Mn₃Se₂S (#63) by DFT-r2SCAN -> max. AM spin splitting 0.97 eV, average altermagnetic spin splitting 0.212 eV, altermagnetic (AM) stabilisation energy ΔE = min(E_non-AM) − min(EAM) 30.9 meV per magnetic atom
CsCuFe2S4 (Cm) by DFT-r2SCAN -> max. AM spin splitting 0.35 eV, average altermagnetic spin splitting 0.101 eV, altermagnetic (AM) stabilisation energy ΔE = min(E_non-AM) − min(EAM) 0.0 meV per magnetic atom
Co2O(SO4) (I41/amd) by r²SCAN+U+rVV10 -> max. AM spin splitting 0.22 eV, average altermagnetic spin splitting 0.048 eV, altermagnetic (AM) stabilisation energy ΔE = min(E_non-AM) − min(EAM) 0.6 meV per magnetic atom
CuF2 (Pna21) by r²SCAN+rVV10 -> max. AM spin splitting 0.14 eV, average altermagnetic spin splitting 0.019 eV, altermagnetic (AM) stabilisation energy ΔE = min(E_non-AM) − min(EAM) 3.5 meV per magnetic atom
CoF3 (Imma) by r²SCAN+U -> max. AM spin splitting 0.23 eV, average altermagnetic spin splitting 0.035 eV, altermagnetic (AM) stabilisation energy ΔE = min(E_non-AM) − min(EAM) 22.5 meV per magnetic atom
NaLiFe₂F₆ (#7) by DFT-r2SCAN -> max. AM spin splitting 0.01 eV, average altermagnetic spin splitting 0.002 eV, altermagnetic (AM) stabilisation energy ΔE = min(E_non-AM) − min(EAM) 3.6 meV per magnetic atom
epsilon-iron oxyhydroxide by r²SCAN+rVV10 -> max. AM spin splitting 0.49 eV, average altermagnetic spin splitting 0.112 eV, altermagnetic (AM) stabilisation energy ΔE = min(E_non-AM) − min(EAM) 53.0 meV per magnetic atom
Ca₂NiH₅ (#31) by DFT-r2SCAN -> max. AM spin splitting 0.14 eV, average altermagnetic spin splitting 0.040 eV, altermagnetic (AM) stabilisation energy ΔE = min(E_non-AM) − min(EAM) 2.7 meV per magnetic atom
RbMn₂I₅ (#5) by DFT-r2SCAN -> max. AM spin splitting 0.30 eV, average altermagnetic spin splitting 0.046 eV, altermagnetic (AM) stabilisation energy ΔE = min(E_non-AM) − min(EAM) 0.0 meV per magnetic atom
NH₄Cu₂F₅ (#9) by DFT-r2SCAN -> max. AM spin splitting 0.18 eV, average altermagnetic spin splitting 0.049 eV, altermagnetic (AM) stabilisation energy ΔE = min(E_non-AM) − min(EAM) 6.2 meV per magnetic atom
CdMnCl₄ (#43) by r²SCAN+U+rVV10 -> max. AM spin splitting 0.40 eV, average altermagnetic spin splitting 0.043 eV, altermagnetic (AM) stabilisation energy ΔE = min(E_non-AM) − min(EAM) 2.7 meV per magnetic atom
thulium orthochromite (#62) by r²SCAN+U -> max. AM spin splitting 0.13 eV, average altermagnetic spin splitting 0.022 eV, altermagnetic (AM) stabilisation energy ΔE = min(E_non-AM) − min(EAM) 1.7 meV per magnetic atom